HSE predicts that Pt on Si's site in beta-Si3N4 [P63/m] (charge -3, spin 1/2, about C1 symmetry, nucleus: Pt with 4 N at 2.00 to 2.28 Å and 1 Si at 2.30 Å, part of the defect and with the most spin) (remark: transition-metal guests' couplings missed their lab check; much of the isotropic part may be the PAW potential's error; the orbital term is left out, and may be large) has an A_iso(¹⁹⁵Pt) of 2138 MHz.
r²SCAN on HSE06 geometries gives Pt on Si's site next to interstitial C in diamond cubic Si [Fd-3m] (charge +1, spin 1/2, about Cs symmetry, nucleus: Pt with 5 Si at 2.40 to 2.68 Å, part of the defect, 3.6 Å from the atom with the most spin) (remark: transition-metal guests' couplings missed their lab check; in a test radical the isotropic part was over 25% off the all-electron value) an A_iso(¹⁹⁵Pt) of -9.04 MHz and an axial component (A∥ − A_iso)/2 of the ¹⁹⁵Pt hyperfine tensor of 15.0 MHz.